First-principles data

Q: What does transition-state theory on ωB97M-V//PBE0-D3(BJ) with Lindemann falloff give for the gas-phase reaction Zr(CH3)2Cp2 → Zr(CH2)Cp2 + CH4 (remark: this method missed its lab check on main-group rates)?
A: The lg(k/s⁻¹) at 300 °C in 100 Pa of N2 is -3.5.

Q: What does transition-state theory on optB88-vdW//r2SCAN+rVV10 give for MoF6 adsorbed on a-Ta2O5 (4.7 OH/nm²) (surface cell area 1.27 nm², p = 10 Pa) (remark: not checked against measurements; includes a surface proton's move; one patch of a glass that a learned potential made; the slab has a lower form)?
A: The log10 of the equilibrium fractional coverage by the intact molecule at 250 °C, ignoring reactions is -0.5.

Task: estimate the r²SCAN result for an O atom (bonded to 1 In and 3 Zn; 2.98 Å from the defect) at an O vacancy holding one H (charge +1; as H on metal; the missing O was bonded to 2 In and 2 Zn; nearest metals Zn at 2.2 Å, In at 2.2 Å, Zn at 2.6 Å, Zn at 2.6 Å and In at 2.7 Å) in amorphous In-Ga-Zn oxide (In:Ga:Zn = 5:1:6) (remark: such values missed their lab check; a learned potential made the glass).
Answer: C_Q (e²qQ/h) of ¹⁷O -1.46 MHz and asymmetry parameter η of the electric field gradient tensor 0.33

Q: What does PBE0-D3(BJ) give for gaseous YCl3(thf) (thf: tetrahydrofuran)?
A: The central-atom-to-ligand Y-Cl distance is 2.465 Å, the central-atom-to-ligand Y-O distance is 2.267 Å, the partial charge on the central Y from IAO population analysis is 1.22 e and the atoms-in-molecules (AIM) charge of the central Y atom is 2.16 e.

Task: estimate the HSE06-D3(BJ)//r2SCAN+rVV10 with a CCSD(T) cluster correction result for the etch step (*O)3Si(OH) + HF(g) → (*O)3SiF + H2O(g) (HF replacing OH, with a neighbouring group of the surface as the proton's relay) on α-quartz SiO2(10-10) with 7.6 vicinal silanols per nm² (simulation cell of 1.31 nm²) (remark: r2SCAN+rVV10 missed its lab check on barriers; a higher saddle may lie on the way).
Answer: E_act (adsorbed reactants → TS) 1.71 eV, transition-state energy minus the sum of the isolated reactant energies 1.10 eV, backward barrier from the surface-bound products 1.45 eV and effective activation energy Ea,eff (largest rise from any state to any subsequent state, desorption included) 1.80 eV

Q: What does RPBE//r2SCAN+rVV10 give for the etch step *Mo + *O → MoO(g) (the Mo is an adatom, and takes O from the terrace) on Mo(110) + 0.9 O nm⁻² (terrace) (surface area of 1.12 nm² per cell) (remark: not checked against measurements; a higher saddle may lie on the way; the open-shell product is less sure)?
A: The Ea,overall (largest rise from any state to a later one, incl. desorption) is 5.57 eV.

Q: What does GGA-PBEsol give for the 56-degree asymmetric boundary joining the (5 -1 2) and (2 -1 -1) faces of two FeB-type TiSi grains (remark: not checked against measurements; a lower structure may exist)?
A: The grain boundary energy per unit area is 1.58 J m-2.

Task: estimate the ωB97X-D3(BJ) result for gaseous PdCl2⁺ (quartet, cation of: palladium dichloride).
Answer: Pd–Cl interatomic distance (central atom to ligand) 2.186 Å and Cl–Pd–Cl interatomic angle 180 deg

Task: estimate the binary-encounter-Bethe (BEB) theory on Hartree-Fock orbitals with an ωB97M-V threshold result for gaseous VMe3 (name: trimethylvanadium) (remark: not checked against measurements; Hartree-Fock's electronic state may differ from DFT's).
Answer: total ionization cross section at an incident electron energy of 10 eV 0.402 Å², total ionization cross section at an incident electron energy of 12 eV 0.995 Å², total ionization cross section at an incident electron energy of 15 eV 2.36 Å², total ionization cross section at an incident electron energy of 20 eV 5.53 Å², total ionization cross section at an incident electron energy of 30 eV 9.66 Å² and total ionization cross section at an incident electron energy of 50 eV 12.8 Å²

Q: What does PBEsol ΔSCF on r2SCAN+rVV10 geometries give for a Si atom (bonded to N and 3 C; one of 2 alike) of intact adsorbed SiMe3(NHSiMe3) on bare Rh(111) surface (θ = 1.01 nm⁻²) (remark: not checked against measurements; at best metastable, as a reacted form is lower)?
A: The core-level Si 2p3/2 binding-energy shift (relative to Si bonded to N and 3 C in gaseous SiMe3(NHSiMe3), after adding the adsorbate-free surface's work function) is -0.49 eV.

Q: What does r²SCAN give for silicon (Si) (No. 227) (compression ∥ [111], all other σij = 0)?
A: The energy increase ΔE over the unstrained state at 0.8% compressive strain is 0.8 meV per atom, the energy increase ΔE over the unstrained state at 2% compressive strain is 4.9 meV per atom, the energy increase ΔE over the unstrained state at 4% compressive strain is 20.0 meV per atom, the energy increase ΔE over the unstrained state at 6% compressive strain is 45.6 meV per atom, the energy increase ΔE over the unstrained state at 8% compressive strain is 81.7 meV per atom and the energy increase ΔE over the unstrained state at 10% compressive strain is 127.9 meV per atom.

Q: What does r2SCAN+rVV10//rev-vdW-DF2 give for adsorbed CH2C(CH)OH on Cu(111) (remark: the same calculation in rev-vdW-DF2 missed its lab check)?
A: The ΔEf (vs. CH4(g), H2O(g), H2(g)) is 4.31 eV.

Task: estimate the ωB97M-V without VV10//ωB97X-D3(BJ) result for gaseous ReMe (name: methylrhenium) (remark: not checked against measurements).
Answer: mean electronic polarisability at zero frequency 11.2 Å^3

Task: estimate the PBE0-D3(BJ)//ωB97X-D3(BJ) result for the gas-phase dissociative electron attachment e⁻ + MoMe3 → MoMe2 + CH3⁻ (remark: not checked against measurements).
Answer: reaction threshold energy from thermochemistry at 0 K 2.52 eV

Q: What does scalar-relativistic PBE0 give for a neutral He atom interacting with a neutral Rh atom in vacuum (lowest state found, impact parameter b = 0, vs. Ecm) (remark: not checked against measurements)?
A: The apsis of the collision at 1000 eV is 0.270 Å and the apsis of the collision at 3000 eV is 0.1519 Å.

Task: estimate the ωB97X-D3(BJ) result for the pre-reactive complex in the gas-phase reaction of HfCl4 with Si(NH2)3 to give HfCl3 and SiCl(NH2)3 (doublet; second reactant: a molecular model of a K centre, which is a threefold Si with an unpaired electron; surface modeled: silicon nitride).
Answer: distance between the Hf and Cl atoms whose bond is broken in the reaction 2.43 Å, Hf-Cl MBO (bond broken on reaction) 0.91, Si–Cl separation for the bond created by the reaction 3.35 Å and Si-Cl MBO (bond formed on reaction) 0.03

Q: What does ωB97M-V/SMD//B3LYP-D4 with no outer waters give for [Ti(C2H5O2)(OH)3] dissolved in water (distorted trigonal bipyramidal, singlet, ligand bound by 1 alcohol O and 1 alcohol OH, protonated at coordinated alcohol O; ligand, in any protonation state: ethylene glycol)?
A: The Wiberg bond order from Ti to the ligand's alcohol O is 0.90, the Wiberg bond order from Ti to the ligand's alcohol OH is 0.20, the lowest Ti–hydroxide bond order (Wiberg) is 0.88 and the maximum titanium–hydroxide bond order (Wiberg) is 0.97.

Task: estimate the DD-RSH-CAM result for Zn in an interstitial position in tetragonal germania (remark: a lower state may be missing; the host's gap may be too wide; this method missed its lab check).
Answer: charge-state transition level (+1/+2) referenced to the VBM 5.11 eV and charge-state transition level (+1/+2) under the CBM 0.12 eV

Q: What does r²SCAN give for a Zn atom (bonded to 4 O; 3.19 Å from the defect) at an O vacancy holding one H (charge -1; as H on metal; the missing O was bonded to 2 In and 1 Ga; nearest metals In at 1.9 Å, Ga at 2.1 Å, In at 2.3 Å, Zn at 2.7 Å and Zn at 3.2 Å) in amorphous InGaZnO_x (In/Ga/Zn molar ratio 2/1/1) (remark: not checked against measurements; a learned potential made the glass; it may ionize in a larger cell; metals trap two of the electrons, and in HSE06 such forms are almost never as stable as charge +1; without the cell's charged background, about 0.2 eV higher per unit of positive charge; with the core hole its sign may differ)?
A: The initial-state Zn 1s core-level shift (CLS) from the mean Zn binding energy in the defect-free film is -0.38 eV and the Zn 1s binding energy shift in the initial-state approximation, relative to the same atom without the defect is -0.05 eV.

Q: What does ωB97M-V//ωB97X-D3(BJ) give for gaseous SiHMe (name: hydrido(methyl)silicon)?
A: The energy change on structural relaxation of the cation after vertical ionization is -0.40 eV and the ΔE_relax (anion, neutral geometry → anion geometry) is -0.05 eV.

Task: estimate the optB88-vdW on rev-vdW-DF2 geometries result for an ordered monolayer of the carboxylic acid C9H18O2 (R-COOH → RCOO* + H*, R = octyl, H* on a surface anion) on bare monoclinic WO3(001) (remark: not checked against measurements; a small difference, which magnifies errors; at one density or more, protons moved, so the layer isn't quite the equation's product).
Answer: energy change per molecule added on taking the packing density from 1.84 to 3.69 per nm² (negative if energy is released) -2.4 eV

Task: estimate the r²SCAN result for Al–La vacancy pair in LaAl2 (No. 227) (remark: this method missed its lab check on diffusion in compounds).
Answer: diffusion barrier 0.89 eV and activation energy for diffusion (formation + migration), stoichiometric crystal at 300 °C 3.38 eV

Task: estimate the r2SCAN + T-matrix and Boltzmann transport result for Al in an interstitial position in β-silicon nitride (No. 176) (direction-averaged, defect charge +3, carrier-phonon scattering not included) (remark: this method missed its lab check on dopants that give free carriers; the defect's scattering is probably a little low; this method makes the pure crystal's conductivity far too high).
Answer: phonon thermal conductivity at 300 K and a defect density of 1 × 10¹⁷ cm⁻³ 205 W/(m·K), 300 K lattice thermal conductivity at a defect density of 1E18 cm-3 202 W/(m·K), phonon thermal conductivity at 300 K and a defect density of 1 × 10¹⁹ cm⁻³ 182 W/(m·K), κL at 300 K with 1 × 10²⁰ defects/cm³ 115 W/(m·K) and lattice thermal conductivity at 300 K for a defect concentration of 1 × 10²¹ cm⁻³ 47.0 W/(m·K)

Q: What does TASK give for an O vacancy with 2 N in place of 2 O beside it near the interface of amorphous SiO2 on amorphous InGaZnO4 (model 2) (0.5 Å into the amorphous InGaZnO4 from interface 2) (remark: one site in one model; a metastable level in HSE06; the defect moves or rebonds away from this site; includes a wider rearrangement of the stack; the same calculation in HSE06 missed its lab check)?
A: The E(-1/-2) − EV, with EV of amorphous InGaZnO4 is 1.01 eV.